Calculated properties

r2SCAN+rVV10 shifted to the HSE06 gap gives KNaCeBr6 (P4_2nm, #102) an ordinary index no at 589 nm (E ⊥ c) of 1.96 and a refractive index along the c axis at 589 nm of 1.97.
DFT (r2SCAN) predicts that CaAuSb (P63mc) has a fraction of incident sunlight absorbed by an opaque specimen of 52 %, a luminous transmittance of a 10 nm thick film of 14 %, a hyperbolic window width of 0.00 eV and an average interband ε₂ between 800 and 2500 nm of 6.1.
DFT (r2SCAN) gives Be2Ge2As3P (C2) an effective electron mass at 8° to the c direction of 0.31 m_e, an electron mass parallel to the b-axis of 0.32 m_e and a me* (8° from a*) of 0.65 m_e.
r2SCAN shifted to the HSE06 gap predicts that Cu2SiS3 (Imm2, #44) has a calculated absorption onset energy minus bandgap of 0.22 eV, a direct optical absorption onset E_onset at 10 μm⁻¹ of 2.29 eV, an α at 589 nm (direct transitions only) of 6.2 per μm and an ideal solar cell efficiency for a 0.5 μm thick absorber with direct absorption only of 26.7 %.
r2SCAN+rVV10 predicts that BiInS3 (Pnma, #62) has a bulk modulus B0 of 44 GPa.
DFT (r2SCAN) gives VNi4Al3 (P4/mmm) an avg. Bader vol. (V) of 9.5 Å³, an avg. Bader vol. (Ni) of 16.6 Å³ and an avg. Bader vol. (Al) of 6.3 Å³.
r2SCAN+U predicts that Na2CrH2F8 (C2/m) has a magnitude of e²qQ/h at the Cr site of 31.4 MHz, a frequency of the uppermost Cr NQR line of 15.7 MHz, an electric field gradient Vzz at H of 3.02 ×10²¹ V/m², a quadrupole asymmetry parameter for hydrogen of 0.01, a magnitude of e²qQ/h at the H site of 0.209 MHz and a frequency of the uppermost H NQR line of 0.157 MHz.
DFT (r2SCAN) gives YCrOSe2 (C2/m, #12) an electronic DOS at the Fermi energy of 0.039 per eV per atom.
DFT (r2SCAN) gives PtAuZn4 (C2/m, #12) an avg. Bader vol. (Pt) of 19.7 Å³, an avg. Bader vol. (Au) of 20.1 Å³ and an avg. Bader vol. (Zn) of 12.0 Å³.
DFT (r2SCAN) predicts that SrGa5 (I4/mmm, #139) has a maximum ρλ over the transport axes of 126 ×10⁻¹⁶ Ω m².
r2SCAN+U gives Cs2Cr(NO3)5 (P3221) a c-axis electron effective mass of 4.6 m_e.
DFT (r2SCAN) gives WNi3 (Pmmn) a C44 of 110 GPa, a C55 of 80.3 GPa and a C66 of 70.9 GPa.
DFT (r2SCAN) gives Mg4In3Sn (Pmma, #51) a formation enthalpy of -0.11 eV atom⁻¹.
r2SCAN+rVV10 shifted to the HSE06 gap predicts that Ba2GaAsO (P2_1/m, #11) has a calculated absorption onset energy minus bandgap of 0.17 eV, a direct optical absorption onset E_onset at 10 μm⁻¹ of 1.65 eV, an α at 589 nm (direct transitions only) of 25 per μm and an ideal solar cell efficiency for a 0.5 μm thick absorber with direct absorption only of 6.0 %.
r2SCAN+U predicts that Bi2ZnCrO6 (P1) has a hydrostatic pressure coefficient of the energy gap of -43.3 meV/GPa, a calculated band-gap deformation potential dE_g/d ln V of 2.67 eV, a volume scaling exponent of the magnetic moment of 0.08 and a bulk modulus of 61.5 GPa.
DFT (r2SCAN) gives Ti3RhAl2N (Fd-3m, #227) a Ti 3d contribution to N(EF) in states per eV per Ti atom of 0.83, a Rh 4d contribution to N(EF) in states per eV per Rh atom of 0.41, an Al 3p contribution to N(EF) in states per eV per Al atom of 0.34 and a N 2p contribution to N(EF) in states per eV per N atom of 0.034.